{"compound": "Mg5Y", "space_group": "P4/mmm", "system": "(101) surface, 6.7 Å film", "method": "GGA-PBEsol", "WF [eV]": 3.60}
{"compound": "Ag5Al2", "space_group": "I4/mmm", "system": "(110) facet, 4.3 Å thick film", "method": "r²SCAN", "WF [eV]": 4.35}
{"compound": "orthogersdorffite (nickel arsenide sulfide)", "system": "(100) facet, 11.2 Å thick film", "method": "LDA", "WF [eV]": 5.05}
{"compound": "La6In2N", "system": "thin (111)-oriented layer, ≈12-Å-thick layer with the outermost In substituted by Tl, indices in the ordered crystal's lattice basis", "method": "r²SCAN", "WF [eV]": 2.96}
{"compound": "Sc2NiAl4Ge2", "space_group": "I4/mmm", "system": "(101) facet, 7.8 Å thick film", "method": "r²SCAN", "WF [eV]": 4.17}
{"compound": "Pd8SnAs2", "space_group": "P-1", "system": "(100) surface, 8.9 Å film", "method": "GGA-PBEsol", "WF [eV]": 4.86}
{"compound": "GeAsSe", "system": "Te_{As} defect in a sheet, sublattice concentration 1/12", "method": "BEEF-vdW", "remark": "doubtful", "WF [eV]": 4.21}
{"compound": "La3Co2Ni4", "space_group": "C2/m", "system": "(010) facet, 5.9 Å thick film", "method": "HSE", "WF [eV]": 3.02}
{"compound": "ScAu5", "space_group": "C2/m", "system": "(010) facet, 8.1 Å thick film", "method": "r²SCAN", "WF [eV]": 4.49}
{"compound": "BaZnAl3", "system": "thin (100)-oriented layer, ~13 Å thick, outermost Zn replaced by Mg", "method": "r²SCAN", "WF [eV]": 3.56}
{"compound": "PdAuAg4", "space_group": "C2/m", "system": "(100) facet, 17.0 Å thick film", "method": "HSE12", "WF [eV]": 4.04}
{"compound": "Y2Sc2CSb2", "space_group": "I4/mmm", "system": "(100) facet, 11.1 Å thick film", "method": "MS1", "WF [eV]": 3.26}
{"compound": "Y8Ti", "space_group": "I4/mmm", "system": "(100) facet, 10.4 Å thick film", "method": "r²SCAN+D3(BJ)-ATM+SOC", "WF [eV]": 3.04}
{"compound": "MgLaPd2Al", "space_group": "P4/nmm", "system": "(100) facet, 8.5 Å thick film", "method": "HSE", "WF [eV]": 3.60}
{"compound": "HfZrBiSb", "space_group": "P-3m1", "system": "(11-20) facet, 6.2 Å thick film", "method": "HSE", "WF [eV]": 4.11}
{"compound": "CrFe3Sb4", "space_group": "P-3m1", "system": "(10-10) facet, 3.4 Å thick film", "method": "TM", "WF [eV]": 4.61}